DFT results

HSE06 predicts that monoclinic potassium trifluoromethoxide (P21/c, monoclinic) has a calculated E_gap of 8.6 eV.
r²SCAN+U+rVV10 gives trigonal cesium yttrium vanadium bromide (CsYVBr6) (P312, trigonal) a V local moment of 2.59 μ_B.